First-principles data

According to transition-state theory with Eckart tunneling on ωB97M-V//ωB97X-D3(BJ), the gas-phase abstraction Ru(C6H6)(chd) + CH3 → Ru(cyclo[CH2CHCHCHCHCH])(C6H6) + CH4 (chd: 1,3-cyclohexadiene) (remark: not checked against measurements) has a decadic logarithm of the reaction rate constant in cm³ per molecule per second at 100 °C in the high-pressure limit of -18.1, a decadic logarithm of the reaction rate constant in cm³ per molecule per second at 200 °C in the high-pressure limit of -17.3, a decadic logarithm of the reaction rate constant in cm³ per molecule per second at 300 °C in the high-pressure limit of -16.6 and a decadic logarithm of the reaction rate constant in cm³ per molecule per second at 400 °C in the high-pressure limit of -16.1.